DFT results

Formula	Symmetry	Method	Result
Ba-Pd-Zn-Al compound BaPdZnAl	R3m, no. 160	r2SCAN meta-GGA	nearest neighbours (Pd–Al) 2.55 Å; nearest neighbours (Pd–Zn) 2.59 Å; nearest neighbours (Ba–Zn) 3.39 Å
Y4Pd2Cu	R-3m	r2SCAN meta-GGA	interband ε2 (0.5 eV) 102; interband ε2 (0.75 eV) 63; interband ε2 (1 eV) 30; interband ε2 (1.25 eV) 18; interband ε2 (1.5 eV) 12; interband ε2 (2 eV) 7.7